We ran SevenNet-l3i5+D3(BJ) (machine-learned potential) on In3O14Si2Sr3Ta (P321) (remark: without LO-TO splitting) and found that its highest phonon wavenumber at q = 0 (without LO–TO splitting) is 931 cm⁻¹. We ran PET-OMat-S (machine-learned potential) on C4Ta3Zr (Pmm2) (remark: without LO-TO splitting) and found that its highest phonon wavenumber at q = 0 (without LO–TO splitting) is 629 cm⁻¹. When ordered In0.5Al0.5P0.5Sb0.5 (R3m) (-1% biaxial strain in the (0001) plane) is calculated with SevenNet-l3i5 (machine-learned potential) (remark: without LO-TO splitting), the highest phonon wavenumber at q = 0 (without LO–TO splitting) is 420 cm⁻¹. When CaISbSr (Pmmm) is calculated with PBEsol (remark: without LO-TO splitting), the highest phonon wavenumber at q = 0 (without LO–TO splitting) is 166 cm⁻¹.